DFT results

Task: estimate the LDA on r2SCAN+rVV10 geometries result for a free-standing (101) film of 6 cation layers cut from tetragonal (P42/nmc) ZrO2 (indexed on a 3.6 × 3.6 × 5.2 Å cell, bare, doped with 1 Sn for Zr per 45 Å² cell, dopants in the middle layers) (remark: not checked against measurements).
Answer: solution energy (taking up rutile SnO2 and giving off monoclinic ZrO2) 0.359 eV per Sn and absolute difference in vacuum-level step between the doped and undoped films 0.02 eV